{"compound": "near-interfacial V_O in an amorphous Al2O3/SiO2 bilayer, both layers amorphous", "system": "distance from interface 1 into the amorphous SiO2: 0.5 Å", "method": "TASK", "remark": "one site in one model; shallow levels aren't counted; a lower state of another sort isn't counted", "stable charge with the Fermi level at the VBM of amorphous Al2O3 [e]": 2, "stable charge with the Fermi level at the CBM of amorphous Al2O3 [e]": 0.00}